First-principles data

- Al7BN8 (Cm), tungsten substitutional on boron, ordered alloy: DD-RSH-CAM closest tungsten–nitrogen distance, charge state +3 1.86 angstrom, W dopant offset from the lattice site at q = +3 0.12 angstrom, closest tungsten–nitrogen distance, charge state +2 1.89 angstrom, W dopant offset from the lattice site at q = +2 0.21 angstrom, closest tungsten–nitrogen distance, charge state +1 1.99 angstrom, W dopant offset from the lattice site at q = +1 0.29 angstrom